First-principles data

## thermal ALD of RuAl on Al-terminated RuAl(100) from Ru(chd)(CO)3, then Al(CH3)3, doses: 10 Pa for 2 s then 100 Pa for 10 s, with 5 s purges, chd: 1,3-cyclohexadiene
a mean-field microkinetic model on optB88-vdW//rev-vdW-DF2 (worse than guessing on published processes) results
remark: this model missed its lab check; growth from the precursor alone may be false; the model has no sink for the precursor's carbon, so any that stays limits growth; no growth of RuAl, with solid C favoured; that may be false, as this functional puts deposition too far uphill
net Al GPC at 100 °C: 0.00 atoms/nm²
net Ru GPC at 100 °C: 0.00 atoms/nm²

## thermal ALD of TiAl on Al-terminated γ-TiAl(110) from TiCpCl3, then AlCl3, then H2, doses: 10 Pa for 2 s then 100 Pa for 10 s then 100 Pa for 10 s, with 5 s purges
a mean-field microkinetic model on r2SCAN+rVV10//rev-vdW-DF2 (worse than guessing on published processes) results
remark: this model missed its lab check; the model has no sink for the precursor's carbon, so any that stays limits growth; saturation is unsure, as dense layers rebuild the surface; the slab's lower magnetic state isn't used; no growth of TiAl, with solid Ti7Cl16 favoured; that may be false, as this functional puts deposition too far uphill; not yet steady
net Al GPC at 100 °C: 0.011 atoms/nm²
net Ti GPC at 100 °C: 0.00 atoms/nm²